First-principles data

## bare (110)-oriented tantalum surface, ordered monolayer of C6H6O (R-OH → RO* + ½ H2, R = phenyl)
BEEF-vdW on rev-vdW-DF2 geometries results
remark: this kind of calculation missed its lab check; at one density or more, a ring has leant over, and binds through its carbons
packing density with the lowest energy per molecule among 3.72, 4.35 and 5.21: 3.72 molecules/nm²

## bare CoSi2(111), ending in a Si-Co-Si trilayer, ordered monolayer of the thiol C18H38S (R-SH → RS* + ½ H2, R = octadecyl)
BEEF-vdW on rev-vdW-DF2 geometries results
remark: this kind of calculation missed its lab check
packing density with the lowest energy per molecule among 3.28, 4.1 and 5.47: 3.28 molecules/nm²

## bare (110)-oriented molybdenum surface, ordered monolayer of the carboxylic acid C12H22O2 (R-COOH → RCOO* + ½ H2, R = undec-10-enyl)
BEEF-vdW on rev-vdW-DF2 geometries results
remark: this kind of calculation missed its lab check; at one density or more, a carboxylate has bent over, and binds through its carbon too
packing density with the lowest energy per molecule among 3.58, 4.09 and 4.77: 3.58 molecules/nm²

## bare NiAl(110), ordered monolayer of the thiol C4H10S (R-SH → RS* + ½ H2, R = butyl)
BEEF-vdW on rev-vdW-DF2 geometries results
remark: this kind of calculation missed its lab check
optimal packing density in terms of energy per molecule, comparing 3.46 and 4.33: 4.33 molecules/nm²